Simulation summary

## AuGa2 in Fm-3m, -1.2% uniaxial strain along [001]
PBEsol results
remark: without LO-TO splitting
highest Γ-point phonon frequency: 151 cm^-1

## InB₃N₄ in P4̄3m
PET-OMat-S (machine-learned potential) results
remark: without LO-TO splitting
highest Γ-point phonon frequency: 952 cm^-1